Within ωB97M-V//ωB97X-D3(BJ), the gas-phase dissociative ionization e⁻ + Cu(nacnac)(SMe2) → Cu(SMe2) + nacnac⁺ (rearranged) + 2 e⁻ (nacnac: N,N'-dimethyl-2,4-pentanediiminato) (remark: not checked against measurements) is found to have a 0 K thermochemical threshold energy of 8.35 eV.
The Ge–N complex (Ge_{Al}–N_{O}) in corundum (Al2O3) (charge -1, spin 1/2, about C1 symmetry, nucleus: Al with 6 O at 1.84 to 2.00 Å, 3.42 Å from the atom with the most spin) was studied in DD-PBE0 on HSE06 geometries (remark: this charge is never the stable one; the isotropic part lacks core polarization), where its a_iso(²⁷Al) equals 12.4 MHz and its ²⁷Al anisotropic hyperfine constant b (A∥ = a + 2b) equals 1.21 MHz.